DFT results

With HSE06-D3(BJ)//r2SCAN+rVV10 with a ωB97M-V cluster correction, we obtain for the reaction O-H* + Si2Cl6 + NH3 → O-Si(SiCl3)Cl2* + NH3·HCl (first ligand exchange; SiCl3 = trichlorosilyl) on α-cristobalite SiO2(101) with 4.9 single silanols per nm² (1.63 nm² cell) (remark: r2SCAN+rVV10 missed its lab check on barriers; the saddle covers only part of the step) an intrinsic activation energy (adsorbed state to transition state) of 0.34 eV and a barrier height measured from the separated reactants of -1.07 eV.